compound  space group  case  functional  remark  result
InGaZnO$_{4}$ (amorphous, quench rate = 3 K/ps)  -  O atom (bonded to 2 In and 2 Ga at 1.88 to 2.35 Å), defect-free, melt-quenched sample 6  r2SCAN  such values missed their lab check; a learned potential made the glass  nuclear quadrupole coupling constant C_Q of ¹⁷O 2.58 MHz; quadrupole asymmetry parameter η 0.48
quartz (SiO$_{2}$)  P3$_{2}$21, no. 154  boron-copper pair (B$_{Si}$–Cu$_{i}$), spin-polarized, total moment 0 μB at charge state 0 and 1 μB at charge state -1  HSE06  one charge is never the lowest (negative U); such values missed their lab check  energy released on relaxing charge state 0 from the equilibrium geometry of charge state -1 to its own 2.97 eV; Huang–Rhys S of the final charge state 0 after a vertical transition at the geometry of charge state -1 79; effective phonon energy ħΩ in charge state 0, along the 0/-1 configuration coordinate 34 meV; effective phonon energy ħΩ in charge state -1, along the 0/-1 configuration coordinate 32 meV; emission FWHM at 0 K for hole capture in charge state -1 0.72 eV
w-ZnO:Be with Be at 8.33% of cation sites  -  (0001) film, equibiaxial strain +3%, one SQS realization (Zn$_{44}$Be$_{4}$O$_{48}$), single polarization domain  r2SCAN+rVV10  not checked against measurements  piezoelectric stress coefficient e$_{33}$ 1.81 C/m2; piezoelectric stress coefficient e$_{31}$ -0.42 C/m2; piezoelectric stress coefficient e$_{15}$ -0.38 C/m2; e$_{31}$,eff of a substrate-clamped thin film -1.55 C/m2
As vacancy near the Al$_{2}$O$_{3}$/GaAs(001) interface with As termination  -  3.6 Å into the GaAs from interface 1, the upper As-terminated (001) face of GaAs against Al2O3, at a site bonded to 4 Ga, Fermi level at the VBM of GaAs, against grey As  HISS  one site in one model; the defect moves or rebonds away from this site; not checked against measurements  formation energy for a defect charge of 0 3.58 eV
Ge on Ga's site near the interface of SiO2 on the polar faces of GaN  -  3.2 Å into the GaN from interface 1, the Ga face, (0001), of GaN against SiO2  TASK  one site in one model; shallow levels aren't counted  charge state with minimum formation energy at the GaN VBM 1 e; q (E$_{F}$ at GaN CBM) 0.00 e
O vacancy with added S near the Al$_{2}$O$_{3}$/GaN(0001) interface  -  0.8 Å into amorphous Al$_{2}$O$_{3}$ from interface 1 (Ga face, (0001), of GaN)  HSE06  one site in one model; a lower structure may be missing; includes a wider rearrangement of the stack; not checked against measurements  binding energy of S relative to a free S atom (positive if bound), charge state +2 before and after binding 1.82 eV; E$_{bind}$(S) (relative to the isolated atom, ε$_{F}$ at the VBM of GaN, positive if exothermic) 1.82 eV
amorphous In-Ga oxide (In:Ga = 2:1)  -  In atom (bonded to 5 O; 2.64 Å from the defect) at interstitial H (charge +1; as a hydroxyl; nearest metals In at 2.6 Å, In at 2.8 Å, In at 2.8 Å, Ga at 3.3 Å and In at 3.6 Å)  HSE06 on r2SCAN geometries  such values missed their lab check, which had only other elements; a learned potential made the glass  C_Q (e²qQ/h) of ¹¹⁵In 234 MHz
gas-phase ion-pair formation e⁻ + Ti(NMe2)3(OSiH3) → Ti(NMe2)2(OSiH3)⁻ + NMe2⁺ (rearranged) + e⁻  -  -  r2SCAN-D4//ωB97X-D3(BJ)  not checked against measurements; a ground state's spin is unsure  minimum energy thermochemically required for the reaction at 0 K 9.11 eV
In-Ga-Zn oxide (amorphous, 1:2:1 metal atomic ratio)  -  O atom (bonded to 1 Ga and 2 Zn; to 1 In, 1 Ga and 2 Zn without the defect; 2.96 Å from the defect) at interstitial H (charge -1; as a hydroxyl; nearest metals Ga at 2.4 Å, Zn at 2.6 Å, In at 3.0 Å, Ga at 3.1 Å and Ga at 3.5 Å)  HSE06 on r2SCAN geometries  such values missed their lab check; a learned potential made the glass; it may ionize in a larger cell; metals trap two of the electrons, and in HSE06 such forms are almost never as stable as charge +1; the sign means little, as η is near 1  nuclear quadrupole coupling constant C_Q of ¹⁷O 4.82 MHz
wurtzite GaN  -  phosphorus-fluorine pair (P$_{N}$–F$_{i}$), spin state with total moment 0 μB for defect charge +3 and 1 μB for defect charge +2, metastable form of the defect at charge +3  DD-r2SCAN  it has rearranged away from the named sites; one charge is never the lowest (negative U); such values missed their lab check  vertical optical emission energy, conduction band to defect, charge +3 before capture 2.68 eV; vertical photoionization energy for hole emission from charge state +3 1.01 eV
Cl-Ge(100)(2×1) with one Ge-Cl bond on each dimer atom  -  recoil ejection of GeCl from the surface, θ = 50° from the outward normal, φ random over open azimuths, GeCl kicked as a whole, 3 Ge-Ge surface bonds, Ge 2.03 Å beneath the highest atom, 1.28 nm² cell, T = 0 K  r2SCAN+rVV10 on r2SCAN geometries  the same calculation in r2SCAN missed its lab check on differences between elements' cohesive energies  energy required to fully detach neutral GeCl without re-optimisation of either fragment 5.09 eV
an S vacancy with added F near the interface of amorphous HfO2 on monolayer MoS2  -  1.5 Å into the monolayer MoS2 from interface 1  r2SCAN+rVV10  one site in one model; shallow levels aren't counted  stable charge q (E$_{F}$ at the ML MoS$_{2}$ VBM) 1 e; equilibrium charge state (E$_{F}$ at the 1L-MoS$_{2}$ CBM) 0.00 e
pseudomorphic Al$_{0.25}$Ga$_{0.75}$As/GaAs(001)  -  Al atom (bonded to 1 H at 1.70 Å and 4 As at 2.44 to 2.76 Å; bonded to the added H; 3.9 Å into the Al0.25Ga0.75As from the interface) at interstitial H (charge -1; 4.8 Å into the Al0.25Ga0.75As from the interface) in a stack  PBEsol ΔSCF on HSE06 geometries  atoms' shifts narrowly missed their lab check; one small model of the interface; the alloy is an ordered stand-in; the frozen core made Al's shifts 12% off in test molecules  Al 2p CLS vs. the same atom with the defect absent -0.68 eV; initial-state contribution to the Al 2p core-level shift relative to the same atom without the defect -0.71 eV; Al 2p ΔBE, final-state part (with defect minus without, same atom) 0.03 eV
bare Rh(111)  -  surface Rh atom (bonded to 9 Rh, and to 2 C of the adsorbate; 0.2 Å above the adsorbate-free surface's top heavy atom) beside the adsorbed product of the step Cu(acac)2 → Cu(acac)* + acac*, coverage 1.01 per nm²  PBEsol ΔSCF on r2SCAN+rVV10 geometries  its lab check passed, but had no case like this; the product may have lower forms  Rh 3d5/2 core-level binding energy (CLBE, Fermi-level reference, aligned to one measured peak) 307.05 eV; ΔBE(Rh 3d5/2) vs. the substrate peak -0.16 eV
gas-phase ligand-exchange reaction Nb(CH$_{3}$)$_{3}$Cl$_{2}$ + Zn(C$_{2}$H$_{5}$)$_{2}$ → Nb(C$_{2}$H$_{5}$)(CH$_{3}$)$_{3}$Cl + Zn(C$_{2}$H$_{5}$)Cl  -  -  ωB97X-D3(BJ)  -  ΔS‡ (298 K, 1 bar, singlet path, relative to separated reactants) -213.3 J/(mol K); ΔZPE‡ (singlet path, relative to separated reactants) 7.1 kJ mol⁻¹
cation-terminated In$_{0.5}$Ga$_{0.5}$As(001) capped with Al$_{2}$O$_{3}$  -  O atom (bonded to 4 Al at 1.77 to 2.15 Å; 4.8 Å from the defect's centre; 5.0 Å into the amorphous Al2O3 from the interface) at an O vacancy (charge +2; 0.8 Å into the amorphous Al2O3 from the interface) in a stack  HSE06  one small model of the interface; the alloy is an ordered stand-in; atoms move off their sites  IAO atomic charge of oxygen in the electronic ground state -0.85 e
the aqueous cleavage of the Si-N bond of SiF3-NHSiH3 (a cluster model of silicon nitride) by acid hydrolysis with H3O⁺  -  1 further explicit water, etchant at 1 mol/L, associative path  DLPNO-CCSD(T)/CBS//B3LYP-D4 plus ωB97M-V/SMD solvation  this method missed its lab check; with so few waters the separated reactants lie too high, so the etchant seems too reactive  G(reactant complex) − G(separated reactants) at 25 °C 34.2 kJ mol⁻¹; ΔG$_{TS1}$ relative to the sum of the isolated reactants (Si–O bond making, T = 25 °C) 51.8 kJ mol⁻¹; Gibbs free energy of the first intermediate (adduct) relative to the separated reactants at 25 °C 8.3 kJ mol⁻¹; Gibbs free energy of the second transition state (H transfer) relative to the separated reactants at 25 °C 34.6 kJ mol⁻¹; ΔG(IM2) relative to isolated reactants (adduct, T = 25 °C) 15.5 kJ mol⁻¹; Gibbs free energy of the third transition state (Si–N cleavage with 2 H transfers) relative to the separated reactants at 25 °C 40.2 kJ mol⁻¹
gas-phase dissociative electron attachment e⁻ + HfH(NMe2)2 → Hf(NMe2)2⁻ + H  -  -  r2SCAN-D4//ωB97X-D3(BJ)  not checked against measurements  minimum energy thermochemically required for the reaction at 0 K 3.08 eV
triclinic Ge$_{4}$SeS$_{3}$  P$\bar{1}$, no. 2  niobium-for-germanium substitution, atomically ordered alloy, substitution at the 2i Wyckoff site, 3 neighbouring S atoms, average site–S distance 2.44 Å  DD-RSH-CAM  a charge may not be stable  q$_{max}$ (stable charge states) 2 e
amorphous Ga-Zn oxide (Ga:Zn = 1:1)  -  O atom (neighbours Zn at 1.88 Å (which has 4 O), Ga at 1.92 Å (5 O), Zn at 1.95 Å (4 O); 2.62 Å from the defect) at interstitial H (charge -1; as H on metal; nearest metals Ga at 1.5 Å, Zn at 2.8 Å, Zn at 2.9 Å, Ga at 3.1 Å and Ga at 3.2 Å)  r2SCAN  not checked against measurements; a learned potential made the glass; usually not the lowest form at this charge; without the cell's charged background, about 0.2 eV higher per unit of positive charge; with the core hole its sign may differ  O 1s binding energy shift without final-state effects, relative to the O average in the defect-free film -0.71 eV; O 1s BE shift (initial state only, same atom, defective minus pristine) -0.92 eV
amorphous In2O3  -  11 non-hydroxyl O atoms (those within 4 Å of the defect) at interstitial H (charge +1; as a hydroxyl; nearest metals In at 2.4 Å, In at 2.7 Å, In at 2.7 Å, In at 2.8 Å and In at 2.8 Å)  r2SCAN  not checked against measurements; a learned potential made the glass; without the cell's charged background, about 0.2 eV higher per unit of positive charge  initial-state contribution to the mean oxygen 1s binding-energy shift from the same atoms in the absence of the defect 0.10 eV
oxidation of the Si–H bond in the silicon cluster model SiH(SiH$_{3}$)$_{2}$–H by aqueous H$_{2}$O$_{2}$  -  microsolvated by 2 additional waters, etchant at 1 mol L⁻¹, alternative to the lowest-energy path found, oxidation in a single step  r2SCAN-D4/SMD//B3LYP-D4  this method missed its lab check; a closed shell was kept, though an open one is lower  ΔG‡ at 25 °C (maximum rise in G from the reactants or any prior minimum) 101.0 kJ mol⁻¹
β-Si3N4(0001) with 6.0 NH2 and 6.0 NH per nm²  -  band of the N-H stretch of hydrogen-bonded NH2 bonded to Si (the lower in wavenumber of 2 such; one mode per cell) at the reacting site before the step N-H* + N-Hf(NH2)3* → (N)2Hf(NH2)2* + NH3 (earlier: HfCl4 binds at N-H and loses Cl as HCl, then NH3 replaces the grafted group's Cl with NH2, releasing HCl (three times)), 1.5 nm² cell  PBEsol  not checked against measurements; rough, from few k-points  IR intensity per cell summed over both in-plane directions 550 km/mol
cyclo[C(CH$_{3}$)CH$_{2}$CH$_{2}$CH$_{2}$CH$_{2}$]* → cyclo[C(CH$_{3}$)CH$_{2}$CH$_{2}$CH$_{2}$CH]* + H* on Hf/N-terminated HfN(100)  -  -  r2SCAN+rVV10//rev-vdW-DF2  the same calculation in rev-vdW-DF2 missed its lab check  transition-state energy relative to the adsorbed reactant 1.26 eV
amorphous Al$_{2}$O$_{3}$ slab carrying 7.2 F atoms per nm² of surface  -  etch step HBr(g) → Br (on 1 Al) + H (on 1 O), with the surface's O-Al and O-Al parted (HBr splitting its H-Br bond, starting over Al and O), computational cell spanning 1.11 nm² in the surface plane  r2SCAN+rVV10  one patch of a glass that a learned potential made; the surface is metastable, as it has a lower form; charges from the smooth valence density  q$_{Bader}$(TS) summed over the atoms from the gas -0.06 e
an extra Ir atom in borophosphosilicate glass with three B and two P to 14 Si  -  charge -1, Fermi level at mid-gap, mean over cells' lowest sites  HSE06 on r2SCAN geometries  not checked against measurements; the glass is a bond-switching model  incorporation energy relative to an isolated Ir atom -1.09 eV
clean monoclinic ZrO$_{2}$($\bar{1}$11) slab  -  surface O atom (bonded to 2 Zr, and to Si of the adsorbate; 0.1 Å above the adsorbate-free surface's top heavy atom) beside intact adsorbed SiH(NMe2)3, 0.75 nm⁻² coverage  PBEsol ΔSCF on r2SCAN+rVV10 geometries  its lab check passed, but had no case like this  O 1s binding energy (referenced to the vacuum level of the adsorbate-free surface, calibrated to one measured line) 535.43 eV; ΔBE(O 1s) vs. the substrate peak 0.09 eV
anatase TiO$_{2}$  I4$_{1}$/amd, no. 141  magnesium-hydrogen pair (Mg$_{Ti}$–H$_{i}$), charge 0, spin 1/2, about Cs symmetry, nucleus: Mg with 6 O at 2.04 to 2.18 Å, part of the defect, 2.18 Å from the atom with the most spin  HSE06  this charge is never the stable one; the isotropic part lacks core polarization  A$_{iso}$(²⁵Mg) 1.47 MHz; anisotropic ²⁵Mg hyperfine coupling constant b (A∥ = a + 2b) -0.26 MHz
4H-SiC  P6$_{3}$mc, no. 186  carbon-oxygen pair (C$_{Si}$–O$_{C}$), 4H polytype, charge +1, Cs symmetry, local vibrational mode: the 3rd highest of 3, mostly of atoms other than the defect's C and O, in a phonon gap  r2SCAN  its lab check passed, but had no case like this  wave number within the harmonic approximation 702 cm⁻¹
hydroxylated hexagonal La2O3(0001), with 10.0 OH per nm²  -  F atom (bonded to 3 La of the surface) of reacted XeF2 (split into Xe (with no bond to the surface) and 2 × F (on La)), coverage 0.83 per nm²  r2SCAN+rVV10  one of several forms of this termination; the surface is metastable, as it has a lower form; other products may be lower  shortest adsorbate–surface F–La distance 2.44 Å; F-La bond length to surface (max) 2.65 Å; height along the surface normal, measured from the adsorbate-free slab's topmost heavy atom -0.7 Å
amorphous In-Ga-Zn oxide (In:Ga:Zn = 1:4:1)  -  Ga atom (with a share of the trapped electrons; neighbours O at 1.86, 1.93 and 2.08 Å; nearest metal Ga at 2.42 Å; 3.12 Å from the defect) at an O vacancy holding one H (charge -1; as H on metal; the missing O was bonded to 2 Ga; nearest metals Ga at 1.9 Å, Ga at 2.3 Å, Zn at 2.6 Å, Ga at 2.9 Å and Zn at 3.0 Å)  LAK on r2SCAN geometries  such values missed their lab check; a learned potential made the glass; metals trap two of the electrons, and in HSE06 such forms are almost never as stable as charge +1  C_Q (e²qQ/h) of ⁷¹Ga 36.1 MHz; quadrupole asymmetry parameter η 0.39
amorphous In-Ga-Zn oxide (In:Ga:Zn = 2:1:2)  -  In atom (bonded to 5 O; to 6 O without the defect; 2.48 Å from the defect) at an O vacancy (charge +2; the missing O was bonded to 3 In; nearest metals In at 2.3 Å, In at 2.4 Å, In at 2.5 Å, Zn at 3.2 Å and In at 3.4 Å)  r2SCAN  not checked against measurements; a learned potential made the glass; includes a lasting rearrangement of the glass; without the cell's charged background, about 0.2 eV higher per unit of positive charge; with the core hole its sign may differ  In 1s binding energy shift without final-state effects, relative to the In average in the defect-free film -0.05 eV; In 1s BE shift (initial state only, same atom, defective minus pristine) 0.49 eV